Calculated properties

crystal & space group & system & theory & largest shift of a host atom [Å] \\
\hline
GaAl$_2$Sb$_2$As & P3m1 & neutral native Ga interstitial, simulation box of 24 atoms & PBE & 0.150 \\
YPaO4 & I41/amd & neutral Li interstitial, 24-atom cell & PBEsol & 0.135 \\
rutile-type silicon(IV) oxide & - & neutral H in an interstitial position, simulation box of 24 atoms & PBEsol & 0.202 \\
TaNbO$_5$ & Pmm2 & neutral F in an interstitial position, simulation box of 28 atoms & PBE & 0.965 \\